Simulation summary

| formula | space group | case | functional | defect formation energy [eV] |
|---|---|---|---|---|
| CdSe3Zn2 | Cc, #9 | neutral Cd vacancy defect, in the cadmium-rich limit | r2SCAN+rVV10 | 3.58 |
| beta-NaFeO2-type GaLiSe2 | - | neutral Ga vacancy defect, in the gallium-rich limit | r2SCAN+rVV10 | 4.57 |
| SeZn | - | neutral Se vacancy defect, in the selenium-rich limit | r2SCAN+rVV10 | 3.97 |
| quadruple perovskite CaCu3Mn4O12 | - | neutral O vacancy defect, in the oxygen-rich limit | r2SCAN | 3.02 |
| LaN4Ta2 | Pnma, #62 | neutral N vacancy defect, in the nitrogen-rich limit | r2SCAN | 3.28 |
| Na2Pb2S3 | C2/m, #12 | neutral Pb vacancy defect, in the lead-rich limit | r2SCAN+rVV10 | 2.84 |
| GeIn2Se | I4_1/amd, #141 | neutral Se vacancy defect, in the selenium-rich limit | r2SCAN+rVV10 | 1.41 |
| Ca2GaPt2 | C2/c, #15 | neutral Ca vacancy defect, in the calcium-rich limit | LDA | 3.01 |
| AgCa2Cu2 | Cmmm, #65 | neutral Cu vacancy defect, in the copper-rich limit | r2SCAN | 0.41 |
| BeK2O2 | P2_1/c, #14 | neutral Be vacancy defect, in the beryllium-rich limit | r2SCAN | 6.53 |
| Ba2Se3Te | Immm, #71 | neutral Se vacancy defect, in the selenium-rich limit | r2SCAN+rVV10 | 0.92 |
| Au2CdZn | P4/mmm, #123 | neutral Zn vacancy defect, in the zinc-rich limit | r2SCAN | 0.54 |
| Al3Ga2O8 | C2/m, #12 | neutral O vacancy defect, in the oxygen-rich limit | r2SCAN | -0.50 |
| CaHf4N6 | Cmcm, #63 | neutral N vacancy defect, in the nitrogen-rich limit | r2SCAN | 2.47 |
| HfNb3C4 | R-3m | neutral C vacancy, C-rich | r2SCAN | 0.07 |
| Cu2GeS2Te2Zn | C2, #5 | neutral Te vacancy defect, in the tellurium-rich limit | HSE06 | 1.45 |